DFT results

Q: What does CHGNet 0.3.0 (machine-learned potential) give for Ti3V2Si3 [P63/mcm, #193] (biaxial ε_∥ = +1.5%, (10-10) plane)?
A: The elastic strain energy is 3.890 meV/atom and the average in-plane stress (σ_xx + σ_yy)/2 (tensile > 0) is 2.861 GPa.

Q: What does PET-MAD-S 1.6 (machine-learned potential) give for ordered Sc0.5In0.5N [P4/mmm, #123] (remark: without LO-TO splitting)?
A: The highest phonon wavenumber at q = 0 (without LO–TO splitting) is 518 cm-1.